First-principles data

At the HSE06 on r2SCAN geometries level, an O atom (bonded to 2 Ga and 1 Zn; 1.67 Å from the defect) at an O vacancy holding one H (charge -1; as H on metal; the missing O was bonded to 2 Ga and 1 Zn; nearest metals Ga at 1.7 Å, Zn at 1.9 Å, Ga at 2.5 Å, Zn at 3.2 Å and Ga at 3.3 Å) in amorphous In-Ga-Zn oxide (In:Ga:Zn = 1:3:6) (remark: such values missed their lab check; a learned potential made the glass; it may ionize in a larger cell; metals trap two of the electrons, and in HSE06 such forms are almost never as stable as charge +1) shows a ¹⁷O quadrupole coupling C_Q (eQV_zz/h) of 3.44 MHz.

At the r2SCAN with HSE06 band edges level, boron replacing gallium (B_Ga) in AlGa7As8 (F-43m) (atomically ordered alloy, substitution at the 4a Wyckoff site, 4 neighbouring As atoms, average site–As distance 2.46 Å, atoms exchanged with the pure elements) (remark: not checked against measurements) shows a midgap formation energy of 1.73 eV and a most stable charge state with the Fermi level at midgap of 0.00 e.